MACE-MPA-0 (machine-learned potential) gives Cd1 Mg1 O4 Zn2 (R3m) a lowest optical phonon frequency at Γ (imaginary shown as negative) of 46.53 cm^-1.

r²SCAN gives Pt1 W1 Zr6 (I4/mmm) a lowest optical phonon frequency at Γ (imaginary shown as negative) of 98.41 cm^-1.

GGA-PBEsol predicts that 2H-CuAlO2 (P63/mmc) (-3% uniaxial strain along [1-100]) has a lowest optical phonon frequency at Γ (imaginary shown as negative) of 74.93 cm^-1, a directionally averaged lattice thermal conductivity κL at 300 K of 67.85 W m-1 K-1, a lattice thermal conductivity perpendicular to the c axis at 300 K of 60.88 W m-1 K-1, a lattice thermal conductivity parallel to c (300 K) of 81.81 W m-1 K-1 and a directionally averaged lattice thermal conductivity at 300 K without isotope scattering of 68.88 W m-1 K-1. In the lab, unstrained CuAlO2 (delafossite, R-3m) shows a thermal conductivity of 3.5 W/(m K) (298 K) and a thermal conductivity of 3.5 W/(m K) (298 K, bulk material).

PET-OMat-S (machine-learned potential) predicts that Au2 Mg1 Mn1 N2 Pt4 (I4/mmm) (on the lattice of MgMnNi4Au2N2) has a lowest optical phonon frequency at Γ (imaginary shown as negative) of -29.49 cm^-1.

PET-OMat-S (machine-learned potential) gives P2 Pt1 Si1 (P-4m2) a lowest optical phonon frequency at Γ (imaginary shown as negative) of 107.1 cm^-1.

r²SCAN predicts that Ca3WO6 (P21/c) (+2.4% biaxial strain in the (100) plane, other dimensions held) has a lowest optical phonon frequency at Γ (imaginary shown as negative) of 67.84 cm^-1.

GGA-PBEsol predicts that Heusler MnPd2In has a lowest optical phonon frequency at Γ (imaginary shown as negative) of 120.2 cm^-1.

HSE gives Sc3Al2N5 (R-3m) (+2% biaxial strain in the (0001) plane) a lowest optical phonon frequency at Γ (imaginary shown as negative) of 121.3 cm^-1.